Crystal	System	Theory	Remark	Result
tetragonal (P42/nmc) HfO2 with Si on 6.25% of the cation sites	clamped to the polar phase's (001) plane at 0% biaxial strain, in its own lowest orientation, one quasi-random Hf30Si2O64 cell	HSE06 on r2SCAN+rVV10 geometries	not checked against measurements; the tetragonal cell is distorted, and is tetragonal only on average	calculated energy gap (counting any defect levels) 6.25 eV
3.12 cat.% La + 3.12 cat.% Ga co-doped tetragonal ZrO2 (P42/nmc) with compensating O vacancies on 1.56% of O sites	stress-free, one quasi-random Zr30LaGaO63 cell	r2SCAN+rVV10	not checked against measurements	calculated energy gap (counting any defect levels) 4.44 eV
SrTiO3 (perovskite, 8 f.u.) with Ga-for-Ti substitution (×1) and interstitial H (×1)	lowest arrangement found, stress-free, space group Pm	LDA	not checked against measurements	calculated energy gap 1.91 eV
monoclinic (P21/c) HfO2 with La on 6.25% and Gd on 6.25% of cation sites and compensating vacancies on 3.12% of O sites	stress-free, one quasi-random Hf28La2Gd2O62 cell	r2SCAN+rVV10	not checked against measurements; 4f levels left out	calculated energy gap (counting any defect levels) 3.91 eV
SnS-type SnTe monolayer	at +4% strain along the armchair axis with the other axis held, relaxed from a polar start	HSE06 on r2SCAN+rVV10 geometries	not checked against measurements	calculated energy gap 1.27 eV
polar orthorhombic Hf0.25Zr0.75O2 (space group Pca2₁)	stress-free, one quasi-random Zr24Hf8O64 cell	r2SCAN	-	calculated energy gap 4.48 eV
orthorhombic antipolar polymorph of ZrO2 with Pbca symmetry	clamped to the polar phase's (001) plane at 0% biaxial strain, in its own lowest orientation	LDA	not checked against measurements	calculated energy gap 3.85 eV
t-phase Hf0.5Zr0.5O2 (space group P42/nmc) with 12.5 cation% La and 6.25 cation% W	stress-free, one quasi-random Hf13Zr13La4W2O64 cell	LDA	not checked against measurements; the tetragonal cell is distorted, and is tetragonal only on average	calculated energy gap (counting any defect levels) 2.86 eV
ytterbium-doped Hf0.5Zr0.5O2 in the polar Pca2_1 phase, Yb on 12.5% of cation sites with compensating V_O on 3.12% of O sites	stress-free, one quasi-random Hf14Zr14Yb4O62 cell, uniform polarization reversal with oxygen crossing the cation planes, through Pbcm	HSE06 on r2SCAN+rVV10 geometries	4f levels left out	calculated energy gap (at the transition state) 4.80 eV
5-layer stack of WS2 in AbA CaC AbA BcB CaC stacking	sites lettered from the bottom, anions in capitals	r2SCAN+rVV10	not checked against measurements	calculated energy gap 1.23 eV
Pca2₁ ZrO2 with In on 12.5% and Nb on 12.5% of the cation sites	stress-free, one quasi-random Zr24In4Nb4O64 cell	HSE06 on r2SCAN+rVV10 geometries	not checked against measurements	calculated energy gap (counting any defect levels) 4.61 eV
rocksalt MgO	(001) film at +2% biaxial strain, space group I4/mmm	HSE06 on r2SCAN+rVV10 geometries	not checked against measurements	calculated energy gap 6.32 eV
ZrO2:Mn (6.25 cat%) in the monoclinic P21/c phase with compensating V_O on 3.12% of sites	stress-free, one quasi-random Zr30Mn2O62 cell	r2SCAN+rVV10	not checked against measurements	calculated energy gap (counting any defect levels) 2.18 eV
w-Al0.67Sc0.33N with Ca at 6.25% of the metal sites and charge-balancing vacancies at 2.08% of the N sites	stress-free, one quasi-random Al29Sc16Ca3N47 cell, uniform polarization reversal through the layered hexagonal structure	HSE06 on r2SCAN+rVV10 geometries	-	calculated energy gap (at the transition state) 1.93 eV
Sb-substituted wurtzite GaN (8.33% cation-site substitution)	stress-free, one quasi-random Ga44Sb4N48 cell, lowest unconstrained path found for polarization reversal in 48 formula units	HSE06 on r2SCAN+rVV10 geometries	the saddle is unconfirmed	calculated energy gap (at the transition state) 1.32 eV
wurtzite AlN alloyed with Mg and W at 12.5% and 4.17% of the cation sites, respectively	stress-free, one quasi-random Al40Mg6W2N48 cell	PBEsol	the same calculation in HSE06 missed its lab check	calculated energy gap (counting any defect levels) 1.37 eV